{"formula": "C1b MnAuSb", "xc": "DFT (r2SCAN)", "ħω_p (intraband, unscreened) [eV]": 6.12, "lowest volume plasmon energy E_p [eV]": 13.56, "−ε_1/ε_2 at 633 nm": 0.18, "solar energy absorption of an opaque layer [%]": 37, "luminous transmittance T_lum for a 10 nm thin film [%]": 24, "avg. Im ε_inter for λ from 800 to 2500 nm": 22}
{"formula": "LaInGaSn", "sg": "Pmmm", "xc": "DFT (r2SCAN)", "magnitude of e²qQ/h at the In site [MHz]": 163, "highest nuclear quadrupole resonance frequency of indium [MHz]": 26.9, "gallium electric field gradient (V_zz) [×10²¹ V/m²]": 6.95, "quadrupole asymmetry parameter for gallium": 0.46, "magnitude of e²qQ/h at the Ga site [MHz]": 28.7, "highest nuclear quadrupole resonance frequency of gallium [MHz]": 14.9}
{"formula": "SnNb3O6", "sg": "P63/mcm", "xc": "DFT (r2SCAN)", "density of states at the Fermi level [per eV per atom]": 0.24}
{"formula": "Ti(SO4)2·2H2O", "sg": "P21/c", "xc": "r2SCAN+rVV10", "in-plane electron effective mass [m₀]": 6.9, "electron effective mass for density of states calculations [m₀]": 7.8, "effective conduction band density of states (300 K) [cm^-3]": 5.5e+20, "spacing of the two lowest CBs [eV]": 0.00, "effective mass (holes) [m₀]": 5.3, "intralayer hole effective mass [m₀]": 4.7}
{"formula": "KYVBr6", "sg": "P-31c", "xc": "r2SCAN+U+rVV10", "electron effective mass for density of states calculations [m₀]": 8.5, "effective conduction band density of states (300 K) [cm^-3]": 6.2e+20, "spacing of the two lowest conduction bands in the spin channel of the CBM [eV]": 0.00, "absolute energy difference between the majority- and minority-spin conduction band edges [eV]": 0.08, "effective mass (holes) [m₀]": 26, "DOS effective mass m*_DOS (holes) [m₀]": 16}
{"formula": "LaCoNi", "sg": "P-6m2", "xc": "DFT (r2SCAN)", "remark": "With all its spins parallel, the crystal lies 34 meV per spin above this order in r2SCAN, which is far less than in the model. So its spins don't follow the model, and none of these values can be relied on", "average spin moment per Co atom including induced moments [μB]": 1.02}
{"formula": "C16H4N2S2F6", "sg": "P-1", "xc": "r2SCAN+rVV10", "average electron effective mass [m₀]": 17.00}
{"formula": "NiCu6Au12", "sg": "R-3", "xc": "DFT (r2SCAN)", "magnetic moment per atom [μ_B/atom]": 0.00}
{"formula": "ordered CaMg0.5Zn1.5Sn2", "sg": "P-4m2", "xc": "DFT (r2SCAN)", "R(450 nm) [%]": 60, "R(550 nm) [%]": 57, "R(633 nm) [%]": 51, "R(650 nm) [%]": 51}
{"formula": "Rb3Li2AgF9", "sg": "P-3m1", "xc": "DFT (r2SCAN)", "mean atoms-in-molecules (AIM) charge on Rb [e]": 0.91, "mean atoms-in-molecules (AIM) charge on Li [e]": 0.92, "mean atoms-in-molecules (AIM) charge on Ag [e]": 1.73, "mean atoms-in-molecules (AIM) charge on F [e]": -0.70}
{"formula": "Hf3Pt3As4", "sg": "I-43d", "xc": "DFT (r2SCAN)", "calculated smallest direct band-gap energy E_g,dir [eV]": 1.54, "calculated SOC-corrected band gap [eV]": 1.24}
{"formula": "CrV2O7", "sg": "Pa-3", "xc": "r2SCAN+U", "energy above the convex hull [meV atom⁻¹]": 62, "D_calc [g/cm3]": 2.97}
{"formula": "ScCuGe", "sg": "Pnma", "xc": "hybrid DFT (HSE06)", "calculated bandgap energy [eV]": 0.00}
{"formula": "LaMgAgZn", "sg": "F-43m", "xc": "DFT (r2SCAN)", "ħω_p (intraband, unscreened) [eV]": 3.74, "lowest volume plasmon energy E_p [eV]": 3.78, "width of the transparent window on the high-energy side of the plasmon [eV]": 0.00, "−ε_1/ε_2 at 633 nm": 0.65, "solar energy absorption of an opaque layer [%]": 40, "luminous transmittance T_lum for a 10 nm thin film [%]": 34}
{"formula": "CsTl2NbS4", "sg": "I-42m", "xc": "r2SCAN+rVV10", "niobium electric field gradient (V_zz) [×10²¹ V/m²]": 3.73, "quadrupole asymmetry parameter for niobium": 0.00, "magnitude of e²qQ/h at the Nb site [MHz]": 28.9, "highest nuclear quadrupole resonance frequency of niobium [MHz]": 4.81, "sulfur electric field gradient (V_zz) [×10²¹ V/m²]": -2.41, "quadrupole asymmetry parameter for sulfur": 0.91}
{"formula": "LuIrGe", "sg": "Pnma", "xc": "DFT (r2SCAN)", "rigidity modulus [GPa]": 76.7, "E-modulus [GPa]": 198, "Poisson ratio (ν)": 0.29, "D_calc [g/cm3]": 13.7, "hydrostatic bulk modulus [GPa]": 155, "universal anisotropy index A^U": 0.25}
{"formula": "CdSb2S3Br2", "sg": "C2/m", "xc": "r2SCAN+rVV10 shifted to the HSE06 gap", "long-wavelength limit of the optical refractive index n_∞": 2.78, "high-frequency dielectric constant": 7.71, "n(589 nm)": 3.16, "optical anisotropy Δn in the long-wavelength limit": 0.488, "birefringence at 589 nm": 0.759, "direct-transition absorption onset at α = 1 × 10⁴ cm⁻¹ [eV]": 2.22}
{"formula": "CrRuSb6", "sg": "C2/m", "xc": "r2SCAN+rVV10", "μ_0M_s [T]": 0.19, "spin polarisation at the Fermi level [%]": -31}
{"formula": "Sc3TiSn2C2", "sg": "P3m1", "xc": "DFT (r2SCAN)", "shortest Ti–C bond length [Å]": 2.18, "shortest Sc–C bond length [Å]": 2.27, "shortest Ti–Sn bond length [Å]": 2.99, "shortest Sc–Sn bond length [Å]": 3.12}
{"formula": "La4Zn3Sn", "sg": "R-3m", "xc": "DFT (r2SCAN)", "occupation n_5d per La atom": 2.5, "DOS-weighted average of E − E_F over occupied La 5d states [eV]": -1.61, "occupation n_4f per La atom": 0.2, "DOS-weighted average of E − E_F over occupied La 4f states [eV]": -0.99, "occupation n_3d per Zn atom": 9.9, "DOS-weighted average of E − E_F over occupied Zn 3d states [eV]": -7.16}
{"formula": "LaNi4Sn6", "sg": "Fmm2", "xc": "DFT (r2SCAN)", "avg. Im ε_inter for λ from 800 to 2500 nm": 44}
{"formula": "Tl2SrCu2F7", "sg": "I4/mmm", "xc": "hybrid DFT (HSE06)", "calculated bandgap energy [eV]": 0.28}
{"formula": "Li2SrPH", "sg": "Cmcm", "xc": "DFT (r2SCAN)", "V/N [Å³/atom]": 16.2}
{"formula": "Ca2Cu6Ge5", "sg": "I4/mmm", "xc": "DFT (r2SCAN)", "shortest Cu–Ge bond length [Å]": 2.42, "shortest Ca–Ge bond length [Å]": 3.15}
{"formula": "BaSr5Pt3", "sg": "P2/m", "xc": "DFT (r2SCAN)", "density of states at the Fermi level [per eV per atom]": 0.30}
{"formula": "Li12Mo5O17", "sg": "P-1", "xc": "r2SCAN+U", "rigidity modulus [GPa]": 67.6, "E-modulus [GPa]": 166, "Poisson ratio (ν)": 0.23, "D_calc [g/cm3]": 4.42, "hydrostatic bulk modulus [GPa]": 99.6, "universal anisotropy index A^U": 0.59}
{"formula": "TlAgI2", "sg": "I4/mcm", "xc": "r2SCAN+SOC", "spin-splitting energy ΔE (VB) [meV]": 0.00, "spin-splitting coefficient α_VB [eV Å]": 0.00, "conduction-band spin splitting [meV]": 0.00, "spin-splitting strength α in the conduction band [eV Å]": 0.00}
{"formula": "Zr3Rh2AuAl3", "sg": "P-62m", "xc": "DFT (r2SCAN)", "mean atoms-in-molecules (AIM) charge on Zr [e]": 1.60, "mean atoms-in-molecules (AIM) charge on Rh [e]": -2.50, "mean atoms-in-molecules (AIM) charge on Au [e]": -3.06, "mean atoms-in-molecules (AIM) charge on Al [e]": 1.08}
{"formula": "FePdSe4", "sg": "C2/m", "xc": "r2SCAN+rVV10", "Fe local moment [μB]": 2.56}
{"formula": "YRh2GaGe", "sg": "I4mm", "xc": "DFT (r2SCAN)", "CIELAB lightness L*": 77, "CIE a*": 3, "CIELAB yellow-blue coordinate b*": 7, "CIELAB chroma C*": 8}
{"formula": "Fe3OF7", "sg": "Cc", "xc": "r2SCAN+U", "electron effective mass for density of states calculations [m₀]": 28, "effective conduction band density of states (300 K) [cm^-3]": 3.6e+21, "spacing of the two lowest conduction bands in the spin channel of the CBM [eV]": 0.05, "effective mass (holes) [m₀]": 8.4, "DOS effective mass m*_DOS (holes) [m₀]": 7.3, "N_V (300 K) [cm^-3]": 4.9e+20}
{"formula": "LaMg5P4", "sg": "P-3m1", "xc": "DFT (r2SCAN)", "density of states at the Fermi level [per eV per atom]": 0.15}